First-principles data

| Crystal | Space group | Theory | E_form [eV per atom] |
|---|---|---|---|
| Mg3HfBe2B26 | P-1 | r²SCAN+rVV10 | -0.12 |
| Cr3C6Te4 | P-3m1 | r2SCAN | -0.20 |
| W8Sb16O47S | P1 | r²SCANh | -1.76 |
| Sc2Ti2N3 | R-3m | LDA | -1.95 |
| stannite-type Cu2HgGeTe4 | - | r2SCAN | -0.15 |
| AgTa2F12 | P-1 | r²SCAN+rVV10 | -3.08 |
| Al3SbTe3 | P-3m1 | r²SCAN+rVV10 | -0.37 |
| Cs2Pd9Pt4Rh2Te30 | P-31m | r2SCAN | -0.43 |